{"formula": "zinc monoxide", "case": "substitutional In on the Zn site (In_Zn), defect charge of +1", "xc": "r²SCAN", "on-site force constant of In along the softest direction [eV/Å²]": 17.0, "on-site force constant of In along the intermediate principal axis [eV/Å²]": 19.8, "largest eigenvalue of the on-site force-constant matrix of In [eV/Å²]": 19.8}
{"formula": "hydroxylated α-Al2O3(0001), with 15.3 bridging OH per nm²", "case": "band of the bend of OH bonded to two Al (the 3rd highest in wavenumber of 4 such; 2 modes per cell) at the reacting site before the step O-H* + SiMe3Cl → O-SiMe3* + HCl, 1.4 nm² cell", "xc": "rev-vdW-DF2", "remark": "such values missed their lab check in r2SCAN+rVV10; less sure, as it couples to atoms that were held", "intensity-weighted mean harmonic frequency [cm-1]": 791}
{"formula": "OH-terminated amorphous SiO2 (4.1 OH nm⁻²)", "case": "Mo(CO)6 adsorbed on a full inhibitor layer of CF3COOH (bound by CF3COOH + OH* → C2O2F3* + H2O; 3.4 per nm²), surface cell area 1.45 nm²", "xc": "ωB97M-V//r²SCAN+rVV10", "remark": "not checked against measurements; one patch of a glass that a learned potential made; the slab has a lower form", "energy of molecular adsorption, with negative values meaning bound [eV]": -0.62}
{"formula": "clean Ru(0001)", "case": "ordered monolayer of the thiol C12H26S (R-SH → RS* + ½ H2, R = dodecyl), 4.54 × 10¹⁴ molecules/cm², 2 per cell", "xc": "BEEF-vdW on rev-vdW-DF2 geometries", "remark": "this kind of calculation missed its lab check; such changes were mostly too negative", "overlayer-induced change in work function ΔW [eV]": -1.83}
{"formula": "aluminium arsenide", "sg": "F-43m, #216", "case": "interstitial Li at the antiphase boundary on (110), after shear displacement parallel to the boundary plane, starting from the ideal structure, defect charge q = +1", "xc": "r²SCAN", "remark": "not checked against measurements", "segregation energy for the most stable site in the planar fault, with negative values meaning binding [eV]": 0.065, "segregation energy at the lowest-energy site near the fault (negative = bound) [eV]": -0.014}
{"formula": "free-standing (111) slab of polar orthorhombic (Pca21) Hf0.5Zr0.5O2 with 5 cation layers", "case": "P ∥ c, alt. Hf/Zr planes, O swapped for 2 F on both sides, 1× per side per 45 Å²", "xc": "r²SCAN+rVV10", "remark": "not checked against measurements", "average cation Bader charge in cation layer 1 (counted from the positive polar surface) [e]": 2.67, "average cation Bader charge in cation layer 2 (counted from the positive polar surface) [e]": 2.67, "average cation Bader charge in cation layer 3 (counted from the positive polar surface) [e]": 2.67, "average cation Bader charge in cation layer 4 (counted from the positive polar surface) [e]": 2.68, "average cation Bader charge in cation layer 5 (counted from the positive polar surface) [e]": 2.68}
{"formula": "Cl/TiN(100) at a coverage of 11.2 atoms/nm² on the initially bare surface", "case": "recoil ejection of Cl from the surface, T = 0 K, cell area A = 0.71 nm², outward recoil ⊥ surface, outermost Cl bound to 1 surface Ti", "xc": "r²SCAN+rVV10 on r²SCAN geometries", "remark": "not checked against measurements", "energy cost of removing a neutral chlorine atom with all atomic positions fixed [eV]": 3.61}
{"formula": "a-In–Ga–Zn–O with cation ratio In:Ga:Zn = 1:2:1", "case": "O atom (bonded to 3 Ga at 1.86 to 1.91 Å), melt-quench model no. 4, without defects", "xc": "r²SCAN", "remark": "such values missed their lab check; a learned potential made the glass", "¹⁷O QCC (C_Q) [MHz]": 6.11, "asymmetry η_Q of the quadrupole coupling tensor": 0.17}
{"formula": "monoclinic HfO2", "sg": "P21/c", "case": "Mn on Hf's site, charge 0, spin 3/2, about C1 symmetry, nucleus: O with 1 Mn at 2.03 Å and 3 Hf at 2.16 to 2.27 Å, 2.03 Å from the atom with the most spin", "xc": "PBEsol on HSE06 geometries", "isotropic hyperfine interaction with the oxygen-17 nucleus [MHz]": 0.76, "axial component of the ¹⁷O hyperfine tensor, (A∥ − A_iso)/2 [MHz]": 1.65, "¹⁷O quadrupolar coupling constant C_Q [MHz]": -3.37, "spin density integrated over the atom's Voronoi cell [electrons]": -0.004}
{"formula": "W substituting for Ga, with H added, near the a-Al2O3/a-InGa3Zn2O8 interface", "case": "0.6 Å into the a-InGa3Zn2O8 from interface 1", "xc": "HISS", "remark": "one site in one model; includes a wider rearrangement of the stack; the passivant doesn't stay bonded at the defect; an unsure charge correction; not checked against measurements", "energy of reaction for passivation, atoms referenced to H2 molecules, Fermi energy at midgap of a-InGa3Zn2O8 (negative = exothermic) [eV]": -3.97}
{"formula": "Nb", "sg": "Im-3m", "case": "Li on Nb's site", "xc": "PBEsol + defect scattering theory", "residual resistivity per atomic percent in the dilute limit [μΩ cm per at.%]": 3.72}
{"formula": "the gas-phase protolysis Rh(acac)(cod) + N2H4 → Rh(NH2NH)(cod) + Hacac", "case": "Hacac: acetylacetone (enol), acac: acetylacetonate, cod: 1,5-cyclooctadiene", "xc": "transition-state theory with Eckart tunneling on r²SCAN-D4//ωB97X-D3(BJ)", "remark": "the same calculation in ωB97M-V missed its lab check on rates", "log10 k_HPL at 100 °C (k in cm³/molecule/s)": -22.8, "log10 k_HPL at 200 °C (k in cm³/molecule/s)": -21.1, "log10 k_HPL at 300 °C (k in cm³/molecule/s)": -19.9, "log10 k_HPL at 400 °C (k in cm³/molecule/s)": -19.1}
{"formula": "F-loss channel forming InO⁻ in DEA to gaseous InOF", "xc": "B2GP-PLYP-D3(BJ)//ωB97X-D3(BJ)", "remark": "not checked against measurements", "thermochemical onset at 0 K [eV]": 1.65}
{"formula": "P in place of one N atom in the top plane of the N-terminated ε-TaN(10-11) surface", "xc": "BEEF-vdW on rescaled rev-vdW-DF2 geometries", "remark": "the same calculation in rev-vdW-DF2 missed its lab check on pure metals", "substitution energy (P taken from gaseous PH3 minus 3/2 H2, N returned to gaseous NH3 minus 3/2 H2) [eV]": -0.14, "ΔE_seg (this site minus the equivalent site at 4.8 Å depth) [eV]": -3.01}
{"formula": "Pt2Mo-type Ni2V", "case": "monocrystalline with (001) top facet, current flow in the plane of that facet and normal to [100], zero surface specularity", "xc": "r²SCAN + a Boltzmann size-effect model", "remark": "not checked against measurements; its bulk resistivity comes from a calculation that missed its lab check", "ρ_film (5 nm, 295 K) [micro-ohm cm]": 19.2, "ρ_film (10 nm, 295 K) [micro-ohm cm]": 16.4, "ρ_film (20 nm, 295 K) [micro-ohm cm]": 15.0}
{"formula": "bare (100)-oriented silicon surface with asymmetric dimers in a primitive (2×2) pattern", "case": "C atom (bonded to 3 H and Si; one of 3 alike) of intact adsorbed SiHMe3, surface coverage 0.85 nm⁻²", "xc": "HSE06 ΔSCF on r²SCAN+rVV10 geometries", "remark": "its lab check passed, but had no case like this", "C 1s BE (vs. E_vac of the adsorbate-free surface, one-point calibration to experiment) [eV]": 289.56}
{"formula": "aqueous conversion of [NbO(C5H7O2)(OH)2(H2O)] (distorted octahedral, singlet, ligand bound by 2 carbonyl O) to [NbO(C5H7O2)(OH)2] (square pyramidal, singlet, ligand bound by 2 carbonyl O)", "case": "balanced by liquid water; ligand, in any protonation state: acetylacetonate", "xc": "r²SCAN-D4/SMD//B3LYP-D4 with no outer waters", "remark": "not checked against measurements", "standard free energy change ΔG° at 25 °C [kJ/mol]": 11.0}
{"formula": "low-density non-crystalline InGaZnO4 (mass density 5.24 g/cm³)", "case": "O atom (bonded to 1 In and 2 Ga; 3.15 Å from the defect) at interstitial H (charge -1; as a hydroxyl; nearest metals Ga at 2.4 Å, Zn at 2.5 Å, Zn at 2.5 Å, In at 2.6 Å and In at 3.1 Å)", "xc": "LAK on r²SCAN geometries", "remark": "such values missed their lab check; a learned potential made the glass; metals trap two of the electrons, and in HSE06 such forms are almost never as stable as charge +1; includes a lasting rearrangement of the glass", "¹⁷O QCC (C_Q) [MHz]": 4.08}
{"formula": "aluminium nitride", "sg": "P6_3mc, #186", "case": "N vacancy at the threading mixed (a+c) dislocation, 1/3⟨11-23⟩(1-100) slip system, dislocation line along [0001], lowest-energy core configuration found, 1 defect per 10.0 Å of dislocation length", "xc": "r²SCAN", "remark": "not checked against measurements", "Fermi level above the bulk VBM at which the defect at the core changes between charge states +3 and +2 [eV]": 1.34, "Fermi level above the bulk VBM at which the defect at the core changes between charge states +2 and +1 [eV]": 1.51, "Fermi level above the bulk VBM at which the defect at the core changes between charge states +1 and -1 [eV]": 2.98, "Fermi level above the bulk VBM at which the defect at the core changes between charge states -1 and -2 [eV]": 3.32, "Fermi level above the bulk VBM at which the defect at the core changes between charge states -2 and -3 [eV]": 3.47, "charge transition level ε(+3/+2) in the bulk, relative to the VBM [eV]": 0.15}
{"formula": "gas-phase reaction Zr(NCO)(NMe2)3 → Zr(NMe2)3 + NCO", "xc": "a collision-limit estimate on r²SCAN-D4//PBE0-D3(BJ)", "remark": "not checked against measurements", "log10 k_∞ (s⁻¹), upper bound, 200 °C": -38.0, "log10 k_∞ (s⁻¹), upper bound, 300 °C": -28.1, "log10 k_∞ (s⁻¹), upper bound, 400 °C": -21.1}
{"formula": "H-terminated Ge(001)-(2×1)", "case": "reaction SiH2Cl2(g) + H* → SiHCl2* + H2(g) (exchange with a surface group; the two bonds swap partners) at a surface Ge atom, 2.56 nm² supercell", "xc": "ωB97M-V//r²SCAN+rVV10 with a CCSD(T) cluster correction", "remark": "not checked against measurements; a lower path may exist", "transition-state energy relative to the adsorbed state [eV]": 2.51, "ΔE‡ measured from the infinitely separated reactants [eV]": 2.18, "ΔE‡_rev (adsorbed products) [eV]": 2.73, "overall kinetic barrier for reaction and desorption (largest cumulative climb between any state and a later one) [eV]": 2.51}
{"formula": "SiMe3(NEt2) adsorbed on bare Cu2O(111)", "case": "coverage 0.81 × 10¹⁴ cm⁻², molecular state", "xc": "rev-vdW-DF2//r²SCAN+rVV10", "remark": "not checked against measurements; the surface is metastable, as it has a lower form", "binding energy to the surface (negative if bound) [eV]": -1.33}
{"formula": "Co(0001): BHOC(CH3)(CHC(CH3)(O))* -> BOC(CH3)(CHC(CH3)(O))* + H*", "xc": "RPBE//rev-vdW-DF2", "forward activation barrier from the adsorbed reactant [eV]": 0.36}
{"formula": "Pt3La7", "sg": "P6_3mc, #186", "case": "r2SCAN lattice parameters and atomic positions", "xc": "PBEsol", "ρ₀λ product along a (constant mean free path approximation) [×10⁻¹⁶ Ω m²]": 40.5, "ρλ along the c axis at constant λ [×10⁻¹⁶ Ω m²]": 25.5, "resistivity × mean free path (constant MFP, based on direction-averaged conductivity) [×10⁻¹⁶ Ω m²]": 33.9}